crystal & case & theory & remark & result \\
\hline
SiO2 (amorphous, OH coverage 4.1 nm⁻²) & reaction (O)2Zr(NMe2)2* + H2O → (O)2Zr(NMe2)(OH)* + HNMe2 (co-reactant's ligand exchange; following O-H* + Zr(NMe2)4 → O-Zr(NMe2)3* + HNMe2 and then O-H* + O-Zr(NMe2)3* → (O)2Zr(NMe2)2* + HNMe2; the grafted Zr is bonded to two O and one OH of the surface), in-plane supercell area of 1.45 nm² & rev-vdW-DF2//r2SCAN+rVV10 & r2SCAN+rVV10 missed its lab check on barriers; a barrierless path may exist; one patch of a glass that a learned potential made & intrinsic activation energy (adsorbed state to transition state) 0.33 eV; TS energy relative to isolated reactants -0.40 eV; transition-state energy relative to the adsorbed products 1.17 eV; overall barrier height including desorption, max(E_j − E_i) over all states i and later states j 1.07 eV \\
(2×1)-reconstructed Si(100) carrying one Cl on every dimer atom & etch step Cl(g) → Cl (on its neighbour Si), with the surface's C-Si (the named bond) parted (the first reaction of Cl• near the C-Si dimer bond of (*Si)2(*SiCl)CCl; C in place of the reacting Si atom), surface area of 1.18 nm² per cell & RPBE//r2SCAN+rVV10 & r2SCAN+rVV10 missed its lab check on barriers; another bond may react more easily; semilocal DFT tends to lower or remove radicals' barriers; the etchant has already bound at the start; the saddle may be that of another motion & activation energy from an intermediate 0.57 eV \\